Calculated properties

With r²SCAN, we obtain for AgZn15O12S4 in Cm an atomic volume of 13.7 Å3/atom. With r2SCAN+rVV10, we obtain for ReAlGe in I4mm an E_form of -0.27 eV per atom. Calculations on RhRu11O48 in C2 with r2SCAN+rVV10 (remark: the magnetic order is undecided) yield a max. atomic moment of 0.28 Bohr magnetons, a magnetization of 0.01 T and a magnetic energy difference ΔE = E_other − EFM (lowest-energy other order) of 0.0 meV per magnetic atom. With r²SCAN, we obtain for the (100) surface of Zr4Cu2In5 in P2/m (remark: on the first side of (100), with the saddle 0.07 eV below the gas) a H2 dissociation barrier starting from the gas-phase molecule at the r2SCAN level of 0 eV. Calculations on a V_{S}[0] center in niobium monosulfide in P-6m2 (S-rich limit) with r²SCAN yield an E_form of 2.78 eV. With r²SCAN, we obtain for Y2Cu7 in R-3m a theoretical density of 7.55 g/cm³, a decomposition energy (negative if stable) of 25 meV/atom, a cohesive energy per atom of 4.13 eV per atom and a D(EF) of 0.62 per eV per atom. Calculations on Sn16SeS31 in R3m with r2SCANh yield an E_form of -0.48 eV per atom. With r²SCAN, we obtain for Sr24Hf3WO32 in P4/mmm a K0 of 94 GPa. With r2SCAN+rVV10, we obtain for MnNbSe5 in P2_1/m a theoretical density of 5.86 g/cm³, a decomposition energy (negative if stable) of 9 meV/atom, a cohesive energy per atom of 4.13 eV per atom and a D(EF) of 0.33 per eV per atom. With HSE06, we obtain for Sb2TeSe2 in R3m a computed lowest direct bandgap of 0.68 eV. Calculations on Sc4Bi3 in I-43d with r2SCAN+rVV10 yield an E_surf for the lowest-energy termination of the most easily formed face of 0.83 J/m² and a work function of the most stable termination of the lowest-energy surface of 3.88 eV. Calculations on Bi2AsS2 in P-1 with rev-vdW-DF2 yield a theoretical density of 6.57 g/cm³ and a decomposition energy (negative if stable) of 195 meV/atom.